Calculated properties

At the DD-RSH-CAM level, Rh substituting for Si in zircon-type ZrSiO4 (remark: less sure for a partly filled d or f shell; a charge may not be stable) shows a (-3/-4) thermodynamic transition level above the valence band edge of 7.23 eV and a (-3/-4) thermodynamic transition level below the conduction band edge of 0.77 eV.

According to transition-state theory on RPBE//r²SCAN+rVV10, the etch step (*Ge)(*GeH)2Ge(NH2) + HCl(g) → (*Ge)(*GeH)GeCl(NH2) + *GeH2 (HCl breaking the Ge-Ge chain bond) on Ge(110), with one H on each top Ge atom (1.36 nm² cell) (remark: r2SCAN+rVV10 missed its lab check on barriers; a higher saddle may lie on the way) has a log10(r/s⁻¹) for barrier crossing per vacant site from the gas at 1 Torr and 25 °C of -26.7, a log10(r/s⁻¹) for barrier crossing per vacant site from the gas at 1 Torr and 250 °C of -14.1 and a log10(r/s⁻¹) for barrier crossing per vacant site from the gas at 1 Torr and 600 °C of -7.3.

According to DFT (r2SCAN), C interstitial near the amorphous SiO2/amorphous InGaZnO4 interface (1.4 Å inward from interface 2 in amorphous InGaZnO4, bonded to 1 Ga + 2 O at q = +2 and to 2 O + 1 Zn at q = 0) (remark: one site in one model; shallow levels aren't counted; includes a wider rearrangement of the stack; the defect moves or rebonds away from this site) has a stable charge state at the VBM of amorphous InGaZnO4 of 2 e and a thermodynamically stable charge state for EF at the a-InGaZnO4 CBM of 0.00 e.

At the r²SCAN on HSE06 geometries level, Zn substituting for Al paired with Hf substituting for Al in alpha-aluminum oxide (charge +1, spin 1/2, about C1 symmetry, nucleus: O with 4 Al at 1.86 to 1.99 Å, 2.4 Å from the atom with the most spin) (remark: HSE06, which gave the structure, may spread the hole too far; in a test radical the isotropic part was over 25% off the all-electron value) shows a ¹⁷O A_iso of -13.8 MHz and an axial component of the ¹⁷O hyperfine tensor, (A∥ − A_iso)/2 of -13.3 MHz.

According to PBEsol on r²SCAN geometries, dissolved Ge in ZrSi2 (space group Cmcm) (rich limits set by the pure elements or spontaneous vacancies, ignoring other compounds) (remark: not checked against measurements) has an equilibrium Ea for interstitial diffusion from the ground-state site, Zr-rich of 5.45 eV and an equilibrium Ea for interstitial diffusion from the ground-state site, Si-rich of 4.31 eV.

According to DFT (PBEsol), lithium fluoride (space group Fm-3m) (under (001)[110] shear, all other stress components relaxed) (remark: not checked against measurements) has an engineering shear strain γm corresponding to the stress maximum of 22.6 %.

At the optB88-vdW//rev-vdW-DF2 level, decomposition of adsorbed CH2CO to adsorbed CH2 and adsorbed CO on Al/Ru-terminated RuAl(110) (remark: not checked against measurements) shows a reaction energy E_rxn, non-interacting separate adsorbates of -0.59 eV.

According to ωB97M-V/SMD//B3LYP-D4 with 12 explicit outer waters and a learned potential's vibrations, the aqueous conversion of [Pb(C2H3O2)2(H2O)] (square pyramidal, singlet, ligand bound by 4 carboxyl O) to [Pb(C2H3O2)2(H2O)2] (pentagonal pyramidal, singlet, ligand bound by 4 carboxyl O) (balanced by liquid water; ligand, in any protonation state: acetate) (remark: not checked against measurements; unsure by about 10 kJ/mol) has a standard Gibbs energy change at 25 °C of 9.0 kJ/mol.

At the transition-state theory on r²SCAN+rVV10 with PBEsol's prefactor level, a single Pd adatom at a B-type step on Pd(111) (remark: this method missed its lab check on barriers; the slab's magnetism may be an artefact) shows a Γ_edge per path for hops along the step foot at 25 °C of 12000 s⁻¹, a Γ_edge per path for hops along the step foot at 100 °C of 540000 s⁻¹, a Γ_edge per path for hops along the step foot at 250 °C of 4.2e+07 s⁻¹ and a Γ_edge per path for hops along the step foot at 400 °C of 4.6e+08 s⁻¹.

According to CCSD(T)//ωB97X-D3(BJ), the gas-phase dissociative electron attachment e⁻ + Mg(NEt2)(OH) → Mg(NEt2) + OH⁻ (remark: not checked against measurements) has a thermodynamic threshold (T = 0 K) of 3.03 eV.

At the PBEsol on r²SCAN geometries level, Ir substituting for Ni in Al3Ni2 (space group P-3m1) (remark: not checked against measurements) shows a defect formation energy of dissolved Ir, chemical potentials fixed by bulk Ir and bulk Ni of -0.29 eV.

At the DFT (PBEsol) level, the band of the O-H stretch of OH bonded to Ga (2 modes per cell) at the reacting site before the step O-H* + O-AlCl2* → (O)2AlCl* + HCl (earlier: AlCl3 monomer binds at O-H and loses Cl as HCl) on amorphous InGaZnO4 with 6.9 OH/nm² (computational cell 1.2 nm² in area) (remark: not checked against measurements; one small patch, and a learned potential made the glass; other bonds also changed, which the equation doesn't show) shows an IR intensity per cell from the dynamic dipole normal to the surface of 20 km/mol.

At the HISS level, an interstitial H defect in the near-interface region of an amorphous Al2O3/bixbyite In2O3(001) stack (2.6 Å into the bixbyite In2O3 from interface 2, bonded to 1 O at charge +1, bonded to 1 Al + 1 In at charge -1, Fermi level at the VBM of bixbyite In2O3, against H2 molecules) (remark: one site in one model; not converged with the cell's size; its depth differs with its charge; not checked against measurements) shows a defect formation energy in charge state -1 of 4.65 eV.

According to DFT (PBEsol), antipolar orthorhombic (Pbca) ZrO2 doped with 12.5 cat.% Ti (epitaxially strained to the (111) plane of the polar phase at 0% biaxial strain, in its own lowest-energy orientation, single Zr28Ti4O64 SQS) (remark: not checked against measurements) has a min(apc, bpc, cpc) of 4.986 Å, an intermediate pseudocubic lattice constant of 5.040 Å and a longest cell edge in the pseudocubic setting of 5.225 Å.

According to ωB97X-D3(BJ), gaseous AlMe2(iPr-amd)⁻ (doublet, anion of: (N,N'-diisopropylacetamidinato)dimethylaluminium) (remark: the ion is at best metastable) has a charge on the Al atom from Hirshfeld population analysis (HPA) of 0.46 e, a net Hirshfeld charge of each methyl (CH3) ligand of -0.32 e, a stockholder (Hirshfeld) charge of the N,N'-diisopropylacetamidinato ligand of -0.82 e, a Hirshfeld spin on Al of 0.04, a Hirshfeld spin population per CH3 ligand of 0 and a Hirshfeld spin population on the N,N'-diisopropylacetamidinato ligand of 0.95.

At the HSE06 ΔSCF on r²SCAN+rVV10 geometries level, a C atom (bonded to H and 2 C; one of 3 alike) of intact adsorbed pyridine on fluorinated anatase TiO2(101), with 5.2 terminal F and 5.2 bridging F per nm² (coverage 0.86 per nm²) (remark: not checked against measurements) shows a ΔBE(C 1s) relative to C bonded to H and 2 C in gas-phase pyridine, 3-atom average of 0.78 eV.

According to r²SCAN + T-matrix and Boltzmann transport, Fe substituting for Al in zinc-blende aluminum antimonide (charge state 0, 5 unpaired spins, defect concentration 1e20 cm⁻³) (remark: this method missed its lab check; leaves out scattering by the defect's spin or reorientation) has a lattice contribution to the thermal conductivity at 200 K of 51.2 W m⁻¹ K⁻¹, a lattice contribution to the thermal conductivity at 400 K of 28.5 W m⁻¹ K⁻¹ and a lattice contribution to the thermal conductivity at 600 K of 19.3 W m⁻¹ K⁻¹.

According to PBEsol ΔSCF on HSE06 geometries, an O atom (bonded to 1 Si at 1.58 Å and 1 Hf at 2.06 Å with an angle of 99°; 6.6 Å from the defect's centre; 0.6 Å into the amorphous SiO2 from the interface) at an O vacancy with added H (charge +1; 0.4 Å into the orthorhombic Hf0.5Zr0.5O2 from the interface) in a stack of orthorhombic Hf0.5Zr0.5O2(100) film on an amorphous SiO2 substrate (remark: atoms' shifts narrowly missed their lab check; one small model of the interface; the alloy is an ordered stand-in; includes a wider rearrangement of the stack) has an O 1s binding energy shift with respect to the same atom without the defect of 0.09 eV, an initial-state component of the O 1s CLS vs. the same atom in the defect-free cell of 0.12 eV and a final-state relaxation contribution to the O 1s BE shift vs. the same atom with no defect of -0.03 eV.

At the CCSD(T)//ωB97X-D3(BJ) level, the gas-phase dissociative ionization e⁻ + SiF3(NHtBu) → SiF2(NHtBu)⁺ + F + 2 e⁻ (remark: not checked against measurements) shows a thermodynamic threshold (T = 0 K) of 14.09 eV.

According to LAK on r²SCAN geometries, an O atom (bonded to 3 Ga; 2.25 Å from the defect) at an O vacancy (charge +2; the missing O was bonded to 3 Ga; nearest metals Ga at 1.9 Å, Ga at 2.2 Å, Ga at 2.9 Å, Ga at 3.0 Å and Ga at 3.2 Å) in amorphous Ga2O3 (remark: such values missed their lab check; a learned potential made the glass; includes a lasting rearrangement of the glass) has a ¹⁷O quadrupolar coupling constant C_Q of 5.36 MHz.

According to DFT (r2SCAN), Sb diffusion via vacancies in tantalum monocarbide (space group Fm-3m) (Ta-site substitutional–vacancy pair, vacancy also on the Ta site) (remark: this method missed its lab check) has an extrinsic diffusion activation energy (fixed vacancy concentration) of 5.04 eV.

At the r²SCAN on r²SCAN+rVV10 geometries level, an O atom (bonded to H and C, and to Hf of the surface; donating an H bond to O) of intact adsorbed acetylacetone (enol) on HfO2 (amorphous, 6.7 surface F per nm²) (surface concentration Γ = 0.84 nm⁻²) (remark: one small patch, and a learned potential made the glass; the surface is metastable, as it has a lower form) shows a Q_Bader of O (ground state) of -1.24 e, a Bader charge on O in the core-hole state, including the charge of the hole of -0.78 e and a Bader electrons gained by the adsorbate upon core-hole creation (overestimates the charge transfer) of 0.11.

According to ωB97M-V//ωB97X-D3(BJ), the gas-phase addition reaction Ir[MeC(NMe)2](CO) + SiH2Cl2 → IrH[MeC(NMe)2](SiHCl2)(CO) (Me-amd: N,N'-dimethylacetamidinate) (remark: this method missed its lab check on transition metals' reaction enthalpies) has a ΔH_rxn at 298 K of -268.3 kJ/mol, a ΔG_rxn (100 °C, 1 bar) of -198.1 kJ/mol, a ΔG_rxn (200 °C, 1 bar) of -178.6 kJ/mol, a ΔG_rxn (300 °C, 1 bar) of -159.3 kJ/mol and a ΔG_rxn (400 °C, 1 bar) of -140.0 kJ/mol.

According to r²SCAN on r²SCAN+rVV10 geometries, a Ti atom (in Cl3Ti; bonded to 3 Cl, and to As of the surface) of the adsorbed product of the step TiCl4 → TiCl3* + Cl* on bare, unpassivated (110) InAs (surface concentration Γ = 0.64 nm⁻²) (remark: the product may have lower forms) has a Q_Bader of Ti (ground state) of 1.80 e.